DFT results

We ran HSE06 hybrid DFT on the N_O-S_O complex in quartz (silica) [No. 154] (remark: the host may rearrange around N_O–S_O(+3); N_O–S_O(+3) may not be converged; S_O(+2) may not be converged; the host may rearrange around S_O(+2)) and found that its binding energy (positive if they attract) (Fermi level at the valence band's top) is 1.73 eV.
We ran HSE06 hybrid DFT on interstitial H next to interstitial N in monoclinic HfO2 [P21/c] (remark: H_i–N_i(-2) can rearrange into a lower defect; the host may rearrange around H_i–N_i(-2); H_i–N_i can rearrange into a lower defect; N_i(-3) can rearrange into a lower defect; the host may rearrange around N_i(-3); N_i can rearrange into a lower defect) and found that its binding energy (positive if they attract) (H_i(+1) + N_i(-3) → H_i–N_i(-2)) is 1.88 eV.
We ran PBE0 on the Hf_Ga-N_O complex in beta-gallium oxide and found that its binding energy (positive if they attract) (Hf_Ga(+1) + N_O(+2) → Hf_Ga–N_O(+3)) is -0.93 eV, its binding energy (positive if they attract) (Hf_Ga(+1) + N_O(+1) → Hf_Ga–N_O(+2)) is -0.63 eV, its binding energy (positive if they attract) (Hf_Ga(+1) + N_O(0) → Hf_Ga–N_O(+1)) is -0.37 eV and its binding energy (positive if they attract) (Hf_Ga(+1) + N_O(-1) → Hf_Ga–N_O(0)) is 0.42 eV.
When Al on Si's site next to interstitial O in 4H-SiC [P63mc] is calculated with HSE06 hybrid DFT, the binding energy (positive if they attract) (Al_Si(0) + O_i(+1) → Al_Si–O_i(+1)) is 1.40 eV, the binding energy (positive if they attract) (Al_Si(-1) + O_i(+1) → Al_Si–O_i(0)) is 1.25 eV, the binding energy (positive if they attract) (Al_Si(-1) + O_i(0) → Al_Si–O_i(-1)) is 0.19 eV and the binding energy (positive if they attract) (Al_Si(-1) + O_i(-2) → Al_Si–O_i(-3)) is -0.69 eV.
When the Cl_O-O_i complex in monoclinic zirconia is calculated with HSE06 hybrid DFT (remark: Cl_O–O_i(+5) has rearranged away from the named sites; the host may rearrange around Cl_O–O_i(+5); Cl_O–O_i(+5) may not be converged; the host may rearrange around Cl_O(+3)), the binding energy (positive if they attract) (Fermi level at the host's own trapped hole's level) is 0.05 eV.
We ran PBE0 on the Al_Si-O_N complex in beta-silicon nitride [No. 176] (remark: the host may rearrange around Al_Si–O_N(-2); the host may rearrange around O_N(-1)) and found that its binding energy (positive if they attract) (Al_Si(-1) + O_N(-1) → Al_Si–O_N(-2)) is -0.24 eV.
We ran HSE06 hybrid DFT on a vacancy of Ge next to a vacancy of O in α-quartz GeO2 [P3121] (remark: the host may rearrange around v_Ge–v_O(-4); v_Ge–v_O(-4) may not be converged; v_Ge–v_O can rearrange into a lower defect; v_Ge(-4) may not be converged; v_Ge can rearrange into a lower defect) and found that its binding energy (positive if they attract) (Fermi level at the conduction band's bottom) is 1.47 eV.
We ran HSE06 hybrid DFT on the Mg_Al-N_O complex in alpha-alumina and found that its binding energy (positive if they attract) (between neutral defects) is 1.26 eV.
We ran HSE06 hybrid DFT on the O_P-Si_Ga complex in cubic gallium phosphide (remark: O_P–Si_Ga(-2) has rearranged away from the named sites) and found that its binding energy (positive if they attract) (O_P(-1) + Si_Ga(+1) + 2 e⁻ → O_P–Si_Ga(-2)) is 1.58 eV.
When the Ga_Hf-Ta_Hf complex in ordered Hf0.5Zr0.5O2 [No. 7] (alloy with ordered site occupancy) is calculated with PBE0 (remark: some electrons of Ga_Hf–Ta_Hf(-4) may be the host's own; the host may rearrange around Ga_Hf–Ta_Hf(-4); some electrons of Ta_Hf(-3) may be the host's own), the binding energy (positive if they attract) (Ga_Hf(-1) + Ta_Hf(-3) → Ga_Hf–Ta_Hf(-4)) is -0.24 eV.
When the O_N-F_i complex in wurtzite gallium nitride [No. 186] is calculated with HSE06 hybrid DFT (remark: F_i can rearrange into a lower defect), the binding energy (positive if they attract) (O_N(+1) + F_i(-1) → O_N–F_i(0)) is 0.99 eV.
We ran HSE06 hybrid DFT on the N_P-S_P complex in ZB indium phosphide and found that its binding energy (positive if they attract) (Fermi level at the valence band's top) is 0.02 eV, its binding energy (positive if they attract) (Fermi level at mid-gap) is 0.02 eV, its binding energy (positive if they attract) (Fermi level at the conduction band's bottom) is 0.02 eV and its binding energy (positive if they attract) (between neutral defects) is 0.02 eV.
We ran HSE06 hybrid DFT on the Ag_Zn-Li_i complex in B4 zinc oxide and found that its binding energy (positive if they attract) (Fermi level at the valence band's top) is 0.03 eV, its binding energy (positive if they attract) (Fermi level at mid-gap) is 0.83 eV, its binding energy (positive if they attract) (Fermi level at the conduction band's bottom) is 0.83 eV and its binding energy (positive if they attract) (between neutral defects) is 2.23 eV.
We ran HSE06 hybrid DFT on Sn on In's site next to a vacancy of O in InGaZnO4 [P2/m] (an ordered alloy) and found that its binding energy (positive if they attract) (Sn_In(+1) + v_O(+2) → Sn_In–v_O(+3)) is -0.83 eV and its binding energy (positive if they attract) (Sn_In(+1) + v_O(0) → Sn_In–v_O(+1)) is -0.05 eV.
When the Be_B-Be_B complex in c-boron nitride is calculated with HSE06 hybrid DFT (remark: a level of Be_B–Be_B(0) may be missing), the binding energy (positive if they attract) (Be_B(-1) + Be_B(-1) + 2 h⁺ → Be_B–Be_B(0)) is 0.81 eV.
We ran HSE06 hybrid DFT on the P_Si-S_Si complex in diamond cubic silicon and found that its binding energy (positive if they attract) (Fermi level at the valence band's top) is -0.21 eV, its binding energy (positive if they attract) (Fermi level at mid-gap) is 0.89 eV, its binding energy (positive if they attract) (Fermi level at the conduction band's bottom) is 1.31 eV and its binding energy (positive if they attract) (between neutral defects) is 1.31 eV.